Calculated properties

MgGa2Te4 (I422, no. 97), at p = 2 GPa
functional: GGA-PBEsol
reflectance at 589 nm: 47.74 %
refractive index at 589 nm: 4.631
extinction coefficient at 589 nm: 1.932
refractive index at 193 nm: 1.176
extinction coefficient at 193 nm: 2.314

Cu5AgP (P4/mmm)
functional: GGA-PBEsol
reflectance at 589 nm: 62.94 %
refractive index at 589 nm: 1.996
extinction coefficient at 589 nm: 3.545
refractive index at 193 nm: 1.206
extinction coefficient at 193 nm: 1.671

V5Ir (Cmmm, no. 65)
functional: r²SCAN
reflectance at 589 nm: 61.92 %
refractive index at 589 nm: 3.433
refractive index at 193 nm: 1.021

Sc3As2Se (P-3m1, no. 164)
functional: LDA
reflectance at 589 nm: 37.67 %
refractive index at 589 nm: 3.368
extinction coefficient at 589 nm: 1.592
refractive index at 193 nm: 1.848
extinction coefficient at 193 nm: 1.963

rock-salt tin telluride (Fm-3m, no. 225), +0.5% strain applied along the [111] axis
functional: vdW-DF-cx
reflectance at 589 nm: 72.65 %
refractive index at 589 nm: 3.290
extinction coefficient at 589 nm: 5.451
refractive index at 193 nm: 1.505
extinction coefficient at 193 nm: 2.073
measured: unstrained SnTe (rock salt, Fm-3m): refractive index = 6.5 (300 K)

Pd4NiAgSn2 (P4/nmm, no. 129), at the lattice parameters of Pd4AgAuSn2
functional: GGA-PBEsol
reflectance at 589 nm: 52.10 %
refractive index at 589 nm: 1.790
extinction coefficient at 589 nm: 2.676
refractive index at 193 nm: 1.551
extinction coefficient at 193 nm: 1.891

TiS2 (P63/mmc)
functional: r2SCAN+D3(BJ)
reflectance at 589 nm: 27.65 %
refractive index at 589 nm: 2.857
extinction coefficient at 589 nm: 0.959
refractive index at 193 nm: 1.221
extinction coefficient at 193 nm: 1.822
measured: TiS2 (P-3m1): refractive index = 3.79 (at 589 nm, only one index listed)

CaAg4P2 (R-3m, no. 166)
functional: GGA-PBEsol
reflectance at 589 nm: 50.34 %
refractive index at 589 nm: 3.651
extinction coefficient at 589 nm: 2.788
refractive index at 193 nm: 1.395
extinction coefficient at 193 nm: 1.714